DFT results

1. monoclinic HfO2 (P21/c), Ta on Hf's site next to Y on Hf's site, charge -1, spin 1/2, about C1 symmetry, nucleus: O with 1 Ta at 2.03 Å and 2 Hf at 2.07 to 2.12 Å, 2.03 Å from the atom with the most spin: PBEsol on HSE06 geometries a_iso(¹⁷O) 3.76 MHz, ¹⁷O anisotropic hfi parameter (A∥ − a)/2 -2.84 MHz, ¹⁷O NQCC -1.52 MHz, ∫(ρ↑ − ρ↓) dV over the atom's Voronoi cell 0.036 electrons